hybrid DFT (HSE06) gives a carbon atom occupying a nitrogen lattice site in Li₄Ca₂MgSi₂N₆ (space group C2/m) (Wyckoff site 4i, x = 0.38, y = 0, z = 0.69) an E(+/0) - E_VBM of 0.32 eV, an E_CBM - E(+/0) of 4.27 eV, an E(0/-) - E_VBM of 1.47 eV and an E_CBM - E(0/-) of 3.12 eV.
hybrid DFT (HSE06) predicts that a hydrogen–nitrogen defect pair (Hᵢ–N_O) in anatase TiO₂ (remark: the host may rearrange around N_O–H_i(+8); N_O–H_i(+8) may not be converged; N_O–H_i(+6) may not be converged) has an E(8+/6+) - E_VBM of 1.29 eV and an E_CBM - E(8+/6+) of 2.36 eV.